{"compound": "orthorhombic MnNiGe", "method": "DFT (r2SCAN)", "mean atomic volume [Å³/atom]": 13}
{"compound": "monoclinic Zr2ON2", "space_group": "C2/m, monoclinic", "system": "S_i center", "method": "the study of a defect (r2SCAN, against HSE06's band edges)", "ΔH_f of the defect at E_F = E_VBM + E_g/2 in its most favorable growth limit [eV]": 4.72, "interstitial formation energy at mid-gap (elemental reference) [eV]": 2.71}
{"compound": "hexagonal HfTaAlC", "space_group": "P6_3mc, hexagonal", "method": "DFT (r2SCAN)", "mean atomic volume [Å³/atom]": 15}
{"compound": "Cu2SnTe2Se", "space_group": "Imm2", "method": "r2SCAN+rVV10", "total magnetic moment per atom [μ_B/atom]": 0.0}
{"compound": "orthorhombic SrErAgSe3", "space_group": "Cmcm, orthorhombic", "method": "r2SCAN+rVV10", "formation energy per atom [eV/atom]": -1.7}
{"compound": "hexagonal AuAlS2", "space_group": "P6_3/mmc, hexagonal", "method": "r2SCAN+rVV10", "formation energy per atom [eV/atom]": -0.8}
{"compound": "β-CaAlF5", "method": "DD-r2SCANH", "E_g^dir − E_g (DD-r2SCANH) [eV]": 0.00}
{"compound": "(110) tetragonal MgTiGa2 surface", "space_group": "P4/mmm, tetragonal", "method": "DFT (r2SCAN)", "surface energy [J/m2]": 1.1}
{"compound": "Hg2GeO4", "space_group": "Pnma", "method": "HSE06 with spin-orbit coupling where it matters, over all directions", "electron effective mass m* [m_0]": 0.23}
{"compound": "tetragonal GeSi3", "space_group": "P-4m2, tetragonal", "method": "r2SCAN+rVV10", "elongation of the Wulff shape": 1, "flatness of the minimum-surface-energy crystal shape": 1, "average surface energy γ_avg of the Wulff particle [J/m2]": 1.54, "ΔE_f (5 nm particle) [eV/atom]": 0.255, "sphericity of the equilibrium crystal shape": 0.96, "contribution of {001} to the surface area of the equilibrium crystal shape (ECS) [%]": 0.0}
{"compound": "tetragonal MnCu12Ga3", "space_group": "P4/mmm, tetragonal", "method": "DFT (r2SCAN)", "shear modulus [GPa]": 49, "tensile modulus [GPa]": 132}
{"compound": "(01-12) rhombohedral Li12Cd6In surface", "space_group": "R-3, rhombohedral", "method": "DFT (r2SCAN)", "surface energy [J/m2]": 0.7}
{"compound": "HgGa4As4Se", "space_group": "R3m", "method": "HSE06+D3", "calculated direct band gap [eV]": 1.14, "calculated band-gap energy (incl. SOC) [eV]": 1.02, "crystallographic density D_x [g/cc]": 6.18, "energy relative to competing phases [meV per atom]": 16}
{"compound": "orthorhombic Y4Se3", "space_group": "Cmmm, orthorhombic", "method": "DFT (r2SCAN)", "shear modulus [GPa]": 38, "tensile modulus [GPa]": 96}
{"compound": "trigonal Y3PtAg2", "space_group": "P-3m1, trigonal", "method": "DFT (r2SCAN)", "crystallographic density D_x [g/cc]": 8.25, "energy relative to competing phases [meV per atom]": 14, "atomization energy per atom [eV/atom]": 4.62, "N(E_F) [per eV per atom]": 0.49}
{"compound": "(02-21) rhombohedral Sr3MoO6 surface", "space_group": "R-3, rhombohedral", "method": "r2SCAN+rVV10", "surface energy [J/m2]": 1.0}
{"compound": "LuMnSn2", "space_group": "P21/m", "method": "DFT (r2SCAN)", "shear modulus [GPa]": 23, "tensile modulus [GPa]": 62}
{"compound": "(001) tetragonal Rb4OI2 surface", "space_group": "I4/mmm, tetragonal", "method": "DFT (r2SCAN)", "ionization energy [eV]": 2.8}
{"compound": "(100) monoclinic Ag2CdSiTe2Se2 surface", "space_group": "C2, monoclinic", "method": "HSE06, as a correction to r2SCAN+rVV10", "ionisation potential at the HSE06 level [eV]": 5.23, "depth of the HSE06 conduction band edge below the vacuum level at the most stable surface [eV]": 3.78}
{"compound": "1T-ZrS2", "space_group": "P-3m1, trigonal", "method": "DD-RSH-CAM with spin-orbit coupling", "calculated DD-RSH-CAM minimum direct gap minus fundamental gap [eV]": 0.73}
{"compound": "Ti5N2", "space_group": "C2/c", "system": "(112) surface", "method": "r2SCAN+rVV10", "E_vac − E_F [eV]": 4.2}
{"compound": "TeS4O14", "space_group": "P21/c", "method": "hybrid DFT (HSE06)", "calculated direct band gap [eV]": 5.19}
{"compound": "hexagonal Ta3GaC2", "space_group": "P6_3/mmc, hexagonal", "method": "r2SCANh", "calculated bandgap energy [eV]": 0.0}
{"compound": "orthorhombic ZnInAlO4", "space_group": "Cmcm, orthorhombic", "system": "Zr_In center", "method": "a hydrogen-like model (on r2SCAN's band mass)", "remark": "a hydrogen-like estimate", "donor ionisation energy E_C − E_D calculated with HSE06 [eV]": 0.03, "HSE06 energy separation between the deepest defect level and the nearest band edge [eV]": 0.03}